Computed values

Within HISS, a Si dangling bond (backed by two N and one O) with added OH near the interface of Si2N2O on Si(001) (3.4 Å into the amorphous Si2N2O from interface 2) (remark: one site in one model; the site was built around H, so may be tight; a lower structure may be missing; the passivant also bonds to other atoms; not checked against measurements) is found to have a binding energy with respect to a gas-phase OH radical, positive when bound, with charge q = 0 before and after of 4.86 eV, an OH removal energy to a free OH radical with EF at the silicon valence-band maximum of 2.87 eV, a passivation energy relative to a free OH radical (positive for binding), mid-gap Fermi level in Si of 3.57 eV and an Eb relative to an isolated OH radical (positive if bound), EF at the conduction-band minimum of Si of 4.27 eV. a Ge dangling bond (backed by two O and one Ge) with added OH near the interface of GeO2 on Ge(001) (model 2) (1.2 Å into the amorphous GeO2 from interface 1) was studied in HSE06 hybrid DFT (remark: one site in one model; the site was built around H, so may be tight; a lower structure may be missing; not checked against measurements), where its binding energy with respect to a gas-phase OH radical, positive when bound, with charge q = 0 before and after equals 4.20 eV, its OH removal energy to a free OH radical with EF at the germanium valence-band maximum equals 3.59 eV, its passivation energy relative to a free OH radical (positive for binding), mid-gap Fermi level in Ge equals 3.92 eV and its Eb relative to an isolated OH radical (positive if bound), EF at the conduction-band minimum of Ge equals 3.92 eV. an In dangling bond (backed by two As and one O) with added OH near the interface of Al2O3 on In-terminated InAs(001) (0.5 Å into the InAs from interface 2, the lower cation-terminated (001) face of InAs against Al2O3) was studied in HISS (remark: one site in one model; the site was built around H, so may be tight; a lower structure may be missing; the passivant also bonds to other atoms; not checked against measurements), where its binding energy with respect to a gas-phase OH radical, positive when bound, with charge q = 0 before and after equals 4.26 eV. Within HISS, N3≡Si• + OH near the polar-face Si3N4/Al0.25Ga0.75N interface (1.0 Å into the amorphous Si3N4 from interface 2, the N face, (000-1), of Al0.25Ga0.75N against Si3N4) (remark: one site in one model; the site was built around H, so may be tight; a lower structure may be missing; not checked against measurements) is found to have a binding energy with respect to a gas-phase OH radical, positive when bound, with charge q = 0 before and after of 5.72 eV, a binding energy of OH (positive for bound) referenced to the free OH radical, EF at the valence-band maximum of Al0.25Ga0.75N of 2.14 eV, an E_bind (gas-phase OH radical reference, >0 = bound), EF at midgap of Al0.25Ga0.75N of 4.44 eV and a binding energy (bound if positive) w.r.t. the free OH radical, n-type limit with EF at the CBM of Al0.25Ga0.75N of 5.14 eV. a Ge dangling bond (backed by two Si and one Ge) with added OH near the interface of SiO2 on relaxed Si0.25Ge0.75(001) (1.4 Å into the Si0.25Ge0.75 from interface 1) was studied in HSE06 hybrid DFT (remark: one site in one model; the site was built around H, so may be tight; a lower structure may be missing; its depth differs with its charge; not checked against measurements), where its binding energy with respect to a gas-phase OH radical, positive when bound, with charge q = 0 before and after equals 3.48 eV, its binding energy of OH (positive for bound) referenced to the free OH radical, EF at the valence-band maximum of Si0.25Ge0.75 equals 3.48 eV, its E_bind (gas-phase OH radical reference, >0 = bound), EF at midgap of Si0.25Ge0.75 equals 3.48 eV and its binding energy (bound if positive) w.r.t. the free OH radical, n-type limit with EF at the CBM of Si0.25Ge0.75 equals 3.16 eV. Within r2SCAN meta-GGA, N3≡Ga• + OH near the polar-face Si3N4/GaN interface (0.6 Å into the GaN from interface 1, the Ga face, (0001), of GaN against Si3N4) (remark: one site in one model; the defect moves or rebonds away from this site; the site was built around H, so may be tight; a lower structure may be missing; the passivant also bonds to other atoms; its depth differs with its charge; not checked against measurements) is found to have a binding energy (bound if positive) w.r.t. the free OH radical, n-type limit with EF at the CBM of GaN of 4.75 eV.